Computed values

| Compound | Space group | Method | Remark | Calculated energy gap [eV] | measured |
|---|---|---|---|---|---|
| Li2MgS4Sn | Pmn2_1 | G0W0 with spin-orbit coupling | - | 4.31 | - |
| AgCuTe3Zr | C2/m | HSE | - | 0.72 | - |
| wurtzite BrLi | - | HSE | - | 6.13 | BrLi (NaCl structure, Fm-3m): band gap 7.6 eV |
| Ca2Fe7O11 | C2/m | r²SCAN | - | 0.31 | - |
| Li2NbO6Ta | R3 | r²SCAN | - | 4.07 | - |
| Tb2SnTe | I41/amd | r²SCAN | 4f levels left out | 0.00 | - |
| Ga4Sb2SeSn | I-42m | HSEsol | - | 0.69 | - |
| Pb3SnTe4 | P4/mmm | HSE06+D3 | - | 0.51 | - |
| Hf2AlN MAX phase | P63/mmc | r²SCANh | - | 0.00 | - |
| Ba24Nb15VO64 | R3m | HSE | - | 5.77 | - |
| Co4LiO8 | R-3m | r²SCAN | - | 0.25 | - |
| scheelite-type AgO4Re | - | r²SCAN+rVV10 | - | 2.28 | - |